First-principles data

compound	system	theory	remark	result
monoclinic Ga2O3	vanadium-for-Ga substitution, on the 4i site with 6 O neighbours at a mean 2.00 Å	G₀W₀@r2SCAN + r2SCAN relaxation energies	less sure for a partly filled d or f shell; the host's gap may be too narrow; not converged with the cell's size; not checked against measurements	ε(2+/+) − E_v 1.49 eV
reaction Ni(CH2CHCH2)Cp(g) + 6 SiH2Cl2(g) → NiSi2(s) + CpH(g) + 4 SiHCl3(g) + CH3CHCH2(g) + 3 H2(g)	-	CCSD(T) with measured sublimation enthalpies and rev-vdW-DF2's formation energy of the solid	-	ΔH(298 K) of reaction -2.25 eV
an O vacancy near the interface of SiO2 on Si(110)	5.5 Å into the amorphous SiO2 from interface 2, at a site bonded to 2 Si	TASK	one site in one model; one charge is only metastable; not converged with the cell's size; the same calculation in HSE06 missed its lab check	defect level (+2/+1) above E_V of silicon -0.70 eV; defect level (+2/0) above E_V of silicon -1.32 eV
isolated Ne⁰–S⁰ atom pair	lowest electronic state found, relative to the separate atoms	scalar-relativistic MP2	not checked against measurements	potential energy of interaction with the atoms 2.4 Å apart 0.302 eV; potential energy of interaction with the atoms 2.6 Å apart 0.135 eV; potential energy of interaction with the atoms 2.8 Å apart 0.055 eV